DFT results

| Crystal | System | Method | Remark | Result |
|---|---|---|---|---|
| a-HfO2 with a surface OH coverage of 6.7 per nm² | reaction O-H* + Si3H8 → O-SiH(SiH3)2* + H2, 1.19 nm² surface unit cell, gas-phase pressure of 10 Pa | transition-state theory on optB88-vdW//r²SCAN+rVV10 | not checked against measurements; one patch of a glass that a learned potential made | log10 of the rate constant of desorption of the gaseous product in s⁻¹ (250 °C) 13.0 |
| pristine (100) surface of TiN | reaction [C2H5S]* + MoCl5 → Cl* + [C2H5S]MoCl4* at a full inhibitor layer of diethyl disulfide (bound by Et2S2 → 2 C2H5S*; 2.8 per nm²), 1.78 nm² surface unit cell, gas-phase pressure of 10 Pa | transition-state theory on optB88-vdW//r²SCAN+rVV10 | not checked against measurements; from a constrained structure, not a true saddle; its electronic state is in doubt; the adsorbed precursor is ionized, so this holds only at about one per cell; the product can fall back, so it assumes a further step that takes 1 s; the top may be a constrained point on the way into the layer; with estimated vibrations | log10 of the net rate per site in s⁻¹, ignoring competing reactions (250 °C) -5.7; log10 of the net rate per site in s⁻¹, ignoring competing reactions (400 °C) -7.6; log10 of the net rate per site in s⁻¹, ignoring competing reactions (550 °C) -8.9 |